Simulation summary

[GGA-PBE] Zn7N4I2 (F-43m): ρ_calc = 5.36 g/cc, formation energy with respect to competing phases = 169 meV/atom, energy of cohesion = 2.40 eV/atom
[HSE06] Rb2PbAs2 (Ibam): theoretical minimum vertical gap between the valence and conduction bands = 1.21 eV, ρ_calc = 4.53 g/cc, formation energy with respect to competing phases = 59 meV/atom
[r2SCAN+rVV10] AgBe2InTe4 (I-4): average volume per atom = 27.2 Å^3/atom
[r²SCAN] Ta3C2N (P3m1): heat of formation = -0.86 eV/atom
[r²SCAN] Sr2PtH6 (Cmce): heat of formation = -0.67 eV/atom
[r2SCAN+rVV10] RhI2Br (C2/m): vacuum level difference across the freestanding monolayer = 0.00 eV
[GGA-PBE] LuNiSi (Pnma): heat of formation = -0.84 eV/atom
[GGA-PBE] RbMnCl4 (R-3): ρ_calc = 2.62 g/cc, formation energy with respect to competing phases = 13 meV/atom, energy of cohesion = 3.11 eV/atom
[r2SCAN+rVV10] LiPd2AlO6 (C2/m): ρ_calc = 5.28 g/cc, formation energy with respect to competing phases = 77 meV/atom, energy of cohesion = 4.61 eV/atom
[r²SCAN] Nb4Co7Ga2Ge2 (P-421m): ρ_calc = 8.81 g/cc, formation energy with respect to competing phases = 90 meV/atom, energy of cohesion = 5.12 eV/atom, electronic DOS g(E_F) = 0.15 per eV per atom
[HSE06] KLiMg2H6 (P312): theoretical minimum vertical gap between the valence and conduction bands = 4.67 eV, ρ_calc = 1.14 g/cc
[r2SCAN+rVV10] RuICl7 (C2): theoretical band gap = 0.89 eV